Simulation summary

According to r²SCAN, a Zn atom (bonded to 4 O at 1.89 to 2.08 Å) in amorphous In-Ga-Zn oxide (In:Ga:Zn = 3:1:2) (defect-free, quenched sample 2) (remark: such values missed their lab check; a learned potential made the glass) has a zinc-67 quadrupolar coupling C_Q of -23.3 MHz and an EFG asymmetry parameter η of 0.77.

At the scalar-relativistic r2SCAN level, an isolated pair of neutral Ne and Ca atoms (lowest electronic state found, spin-unrestricted) shows a spin-squared expectation value ⟨S²⟩ at 1.5 Å of 0.00, a spin-squared expectation value ⟨S²⟩ at 1.6 Å of 0.00, a spin-squared expectation value ⟨S²⟩ at 1.8 Å of 0.00, a spin-squared expectation value ⟨S²⟩ at 2 Å of 0.00, a spin-squared expectation value ⟨S²⟩ at 2.2 Å of 0.00 and a spin-squared expectation value ⟨S²⟩ at 2.4 Å of 0.00.

At the r2SCAN+rVV10 level, one Ne atom in glassy AlN (static geometry at the minimum-energy site of one simulation cell, centre 1.57 Å from the closest atom of the guest-free glass, closest contact Ne···Al = 2.26 Å) (remark: a learned potential made the glass; bonds of the glass change; counted from a lower form of the glass) shows an atoms-in-molecules (AIM) charge on neon of -0.10 e, a maximum displacement d_max of any glass atom of 1.51 Å and an energy cost of deforming the glass of 0.26 eV.

At the ωB97M-V//r2SCAN+rVV10 level, the reaction O-H* + HBpin → O-B(pin)* + H2 (HBpin = pinacolborane) on methylated a-SiO2 (SiOCH model) with 2.8 Si-CH3 and 1.4 OH per nm² (1.45 nm² supercell) (remark: not checked against measurements; one patch of a glass that a learned potential made; the slab may have a lower form) shows a reaction energy with the products still adsorbed, referenced to the separated reactants of -1.34 eV, an overall energy change of reaction from isolated reactants to isolated products of -1.25 eV and an energy of desorption of the volatile product of 0.09 eV.

According to r²SCAN, an O atom (bonded to 4 In; 3.09 Å from the defect) at interstitial H (charge +1; as a hydroxyl; nearest metals In at 2.4 Å, In at 2.7 Å, Zn at 2.8 Å, Ga at 2.8 Å and In at 2.9 Å) in non-crystalline InGaZnO4 (remark: not checked against measurements; a learned potential made the glass; without the cell's charged background, about 0.2 eV higher per unit of positive charge; with the core hole its sign may differ) has an initial-state O 1s core-level binding energy shift relative to the O average in the defect-free film of -0.26 eV and an initial-state O 1s core-level binding energy shift relative to the same atom in the defect-free structure of 0.10 eV.

According to PBEsol ΔSCF on r2SCAN+rVV10 geometries, an O atom (in O2S; bonded to S) of reacted SO2 (inserted into a surface Si-Si bond) on H/Si(100)-(2×1) (1 ML, one H per dimer atom) (areal coverage of 0.85 per square nanometer) (remark: not checked against measurements; other products may be lower) has an O 1s core-level shift with respect to S-bound O in gaseous SO2 of -4.59 eV.

At the r2SCAN+rVV10//rev-vdW-DF2 level, NiCp adsorbed on Ni-terminated δ-Ni2Si(100) (axes b < a < c) (remark: the same calculation in rev-vdW-DF2 missed its lab check) shows a formation energy referenced to solid Ni and gas-phase CH4 and H2 of 4.84 eV.

According to r2SCAN on a learned potential's geometries, one nitrogen atom introduced into the amorphous Ti42Si8N50 structure (avg. across cells) (remark: exchange with the host's own atoms wasn't searched, and may be easier; a learned potential made the glass) has a mean hop length along the easiest endless path of 1.2 Å.

At the ωB97M(2)//PBE0-D3(BJ) level, gaseous RuCl4 (10 Pa mixed with 100 Pa of N2) (remark: not checked against measurements; a ground state's spin is unsure) shows a base-10 logarithm of the equilibrium fraction of formula units that are monomeric at 100 °C of -0.7, a base-10 logarithm of the equilibrium fraction of formula units that are monomeric at 200 °C of 0.0, a base-10 logarithm of the equilibrium fraction of formula units that are monomeric at 300 °C of 0.0 and a base-10 logarithm of the equilibrium fraction of formula units that are monomeric at 400 °C of 0.0.

At the rev-vdW-DF2 level, a cluster of 5 Ag atoms on the bare monoclinic HfO2(-111) surface (most stable configuration found, no reaction with the surface) (remark: the same calculation in r2SCAN+rVV10 missed its lab check) shows an island binding energy per atom with respect to well-separated adatoms (> 0 if bound) of 1.00 eV, an energy cost of splitting off one atom as an isolated adatom of 0.96 eV, an energy per atom relative to the bulk metal of 1.07 eV, an energy released per atom on forming the adsorbed cluster from free gas-phase atoms (positive if exothermic) of 1.69 eV and a reaction energy for dissociation into adsorbed fragments of 3 and 2 atoms of 0.77 eV.

At the r2SCAN+rVV10 level, tungsten atom replacing hafnium in a free-standing 1T-HfS2 monolayer (remark: such values missed their lab check) shows a (1−/0) charge transition level above the VBM of 1.12 eV, a (1−/0) charge transition level below the CBM of 0.51 eV and a vacuum-aligned ε(0/-1) of -5.59 eV.

According to harmonic transition-state theory on rev-vdW-DF2, the reaction CNH2* → CNH* + H* on Ir(111) (remark: this method missed its lab check on barriers) has a log10 of the rate constant of the forward reaction in s⁻¹ at 200 °C of -0.6, a log10 of the rate constant of the forward reaction in s⁻¹ at 300 °C of 1.6, a log10 of the rate constant of the forward reaction in s⁻¹ at 400 °C of 3.2 and a log10 of the site-normalized backward rate constant in s⁻¹ at unit coverages, 300 °C of 3.6.

At the rev-vdW-DF2 level, Mo(N(CH3)2)3 adsorbed on Si-terminated tetragonal MoSi2(112) precovered with 15.7 Si per nm² (surface cell area 1.65 nm²) (remark: the surface itself rearranges; an adsorbed state may be short-lived; the search may have missed a lower arrangement of the layer; the layer is metastable) shows an adsorbate net charge from Bader charge analysis of -1.61 e, a work function change upon adsorption, ΔΦ of -1.20 eV and a top harmonic vibrational frequency of the adsorbed species of 3047 cm-1.

According to RPBE//rev-vdW-DF2, the reaction RuOF4* + Si* → RuOF3* + SiF* on Ru(0001) has an energy barrier measured from the isolated adsorbed reactants of 0.41 eV.

According to r2SCAN+rVV10, the reaction MoO2Cl2 → MoO2Cl* + Cl* at a full inhibitor layer of aniline (bound by aniline → C6H6N* + ½ H2; 2.0 per nm²) on bare Co(0001) surface (1.47 nm² supercell) (remark: not checked against measurements; a higher saddle may lie on the way; from a constrained structure, not a true saddle; the inhibitors move aside, over an unknown barrier) has a transition-state level, with the zero of energy at the separated reactants of -2.64 eV.

According to LAK + Landauer transport, N solute at the bcc Mo Σ7 (321)[-111] STGB (interstitial impurity, 5.38 impurity atoms per nm²) (remark: the same calculation in r2SCAN missed its lab check on pure metals' clean boundaries; the solute changed the boundary's structure; may not be converged) has a solute-induced increase in specific grain boundary resistance of 0.332 fΩ m², a RA of 1.13 fΩ m², a mean electron reflectivity of 56.5 % and a Landauer conductance per unit area of 0.4989 ×10¹⁵ S/m².

At the r2SCAN+rVV10 level, wurtzite-type Al0.83Sc0.17N with gadolinium substituted on 12.5% of the cation sites (cell and ions relaxed to zero stress, single Al34Sc8Gd6N48 SQS cell) shows an ECN of N of 3.6 and a mean bond length at N sites of 1.946 Å.

According to HSE06, C at an interstitial site in germanium (Ge) (ground-state configuration in each charge state) has a defect relaxation volume in charge state +1 at EF = E_VBM of 14.4 Å^3, a relaxation volume of the defect with charge +1, electron chemical potential at the CBM of 22.5 Å^3, a minimum dE_f/dε over defect orientations for biaxial tensile strain in the (001) plane, q = +1, EF at the VBM of -152 meV/%, a largest (most positive) strain derivative of the formation energy among defect orientations, (001) biaxial tension, charge state +1, Fermi level at the valence band maximum of 51 meV/%, a dE_f/dε for uniaxial stress ∥ [110] (ε > 0 in tension, q = +1, EF = E_VBM, min. over orientations) of -74 meV/% and a max. dE_f/dε over orientations (uniaxial stress ∥ [110], tensile ε > 0, q = +1, EF = E_VBM) of 75 meV/%.

According to B2GP-PLYP-D3(BJ)//ωB97X-D3(BJ), the gas-phase dissociative electron attachment e⁻ + AlMe2(SiH3) → AlMe(SiH3) + CH3⁻ (remark: not checked against measurements) has a thermodynamic threshold energy at 0 K of 3.41 eV.

At the HSE06 on r2SCAN geometries level, an O atom (bonded to 3 Ga; 2.79 Å from the defect) at interstitial H (charge -1; as a hydroxyl; nearest metals Ga at 2.5 Å, Ga at 2.5 Å, Ga at 2.6 Å, Ga at 2.7 Å and Ga at 2.7 Å) in non-crystalline Ga2O3 (remark: such values missed their lab check; a learned potential made the glass; metals trap two of the electrons, and in HSE06 such forms are almost never as stable as charge +1; includes a lasting rearrangement of the glass) shows a ¹⁷O quadrupolar coupling constant C_Q of 5.51 MHz.

According to ωB97M-V//ωB97X-D3(BJ), the dissociation of GaCl2(NC4H8) into GaCl(NC4H8) and Cl in the gas phase (ligand: pyrrolidino) (remark: not checked against measurements) has a BDE at 0 K of 4.37 eV.

At the LDA on r2SCAN+rVV10 geometries level, a shorted capacitor of polar (Pca21) Hf0.5Zr0.5O2 (111) between Ru(0001) electrodes (6 cation planes thick, ordered alloy, hcp Ru strained to fit the film, abrupt single-domain model, polarization counted from cubic fluorite, with Ta in place of all the outermost cations and 1/2 O added for each outermost cation at its top interface) (remark: not checked against measurements; such voltages were far off in lab checks, mostly with the wrong sign) shows a built-in potential difference at zero D field (electron SBH, top minus bottom) of -0.47 V.

According to PBEsol (partly with r2SCAN force constants) + T-matrix and Boltzmann transport, interstitial O in zinc-blende GeSi in F-43m (ordered model, neutral, 1e20 defects/cm³) (remark: the same calculation in r2SCAN missed its lab check; from a small supercell, whose images affect the defect strongly; the real, disordered material conducts heat much less well; rough, as an atom is too loosely held to be harmonic) has a κ_lat at room temperature with defect-induced IFC changes alone (defect mass set to zero) of 60.2 W/(m K).

At the PBEsol at r2SCAN's lattice level, Ti on Si's site next to interstitial N in 4H-SiC in P63mc (4H polytype, charge -1, Cs symmetry, local vibrational mode: the 2nd highest of 4, an asymmetric Si-N-Ti stretch) shows a harmonic vibrational frequency of 1008 cm-1.

According to ωB97M-V//ωB97X-D3(BJ), gaseous Rh(NH2)3 (name: triamidorhodium) has a Rh 4d weight in the hole orbital created by vertical ionization of 73 %, a Rh 5s weight in the hole orbital created by vertical ionization of 15 %, a N 2p weight in the hole orbital created by vertical ionization of 10 % and a root-mean-square radius of the orbital emptied on vertical ionisation of 1.2 Å.

According to LAK on r2SCAN geometries, an O atom (neighbours Ga at 1.84 Å (which has 3 O), Ga at 1.87 Å (4 O), Zn at 1.94 Å (3 O); 2.91 Å from the defect) at an O vacancy (charge +1; the missing O was bonded to 2 Ga and 2 Zn; nearest metals Ga at 1.9 Å, Zn at 1.9 Å, Zn at 2.5 Å, Zn at 3.0 Å and Ga at 3.1 Å) in amorphous gallium zinc oxide with an atomic Ga:Zn ratio of 1:1 (remark: a learned potential made the glass; this form is never the stable one in HSE06) has a spin-up minus spin-down s-electron count in the atomic PAW sphere of 0.010 electrons and an on-site p spin magnetisation within the PAW radius of 0.043 electrons.

According to binary-encounter-Bethe (BEB) theory on Hartree-Fock orbitals with an ωB97M-V threshold, gaseous Sn(OH) (name: hydroxotin) (remark: not checked against measurements) has a total ionization cross section at an incident electron energy of 50 eV of 6.21 Å², a total ionization cross section at an incident electron energy of 70 eV of 6.21 Å², a total ionization cross section at an incident electron energy of 100 eV of 5.81 Å², a total ionization cross section at an incident electron energy of 200 eV of 4.41 Å², a total ionization cross section at an incident electron energy of 500 eV of 2.52 Å² and a total ionization cross section at an incident electron energy of 1000 eV of 1.51 Å².

At the TASK on r2SCAN geometries level, Si3Ge in the P-4m2 structure with 4.17% Bi occupancy of the Si sublattice (1.5×10²¹ cm⁻³) (ordered alloy, periodic array of neutral dopants, site beside 2 Si and 2 Ge, at the undoped r2SCAN lattice, site symmetry mm2, no spin-orbit coupling) (remark: the same calculation in HSE06 missed its lab check; another form is close in energy, and other methods may prefer it; the sampled k-points may miss some valleys) shows a Fermi energy referenced to the VBM of 1.226 eV, an electron Drude effective mass of 0.473 mₑ and an unscreened free-carrier plasma energy of 2.10 eV.

At the ωB97M-V//ωB97X-D3(BJ) level, [In(OAc)]⁻ → OAc + In⁻ (gas phase) (remark: not checked against measurements; an atom's spin-orbit lowering may be too small) shows a 0 K dissociation energy of 4.37 eV.

According to ωB97M-V with measured sublimation enthalpies and rev-vdW-DF2's formation energy of the solid, the reaction of gaseous TaBr5 with 9/4 Si2H6(g) to give solid TaSi2, 5/2 SiBr2(g) and 27/4 H2(g) (remark: this method missed its lab check) has a 298 K reaction enthalpy of 0.67 eV.

At the r2SCAN+rVV10 level, the reaction Si-O + NH3 → Si-NH2 + H-O of one molecule with one Si-O bond in glassy MgSiO3 (at one 1.56 Å bond picked for a low transition state and for a low product, with the attacked Si bonded to 4 O, and the leaving O to 1 Si and 1 Mg at an angle of 135° to the bond) (remark: a learned potential made the glass; the attacked bond doesn't fully break) shows a theoretical supercell band gap at Γ in the product state of 4.27 eV.

According to HSE06, ZrO2 in the polar orthorhombic Pca2_1 structure with La replacing 6.25% and Si replacing 3.12% of the cations, charge-balanced by vacancies on 1.56% of the O sites (cell and ions relaxed to zero stress, single Zr29La2SiO63 SQS cell) (remark: not checked against measurements; the polar phase is strongly distorted) has an a-axis lattice constant of 5.289 Å, a b-axis lattice constant of 5.102 Å and a cell length c of 5.128 Å.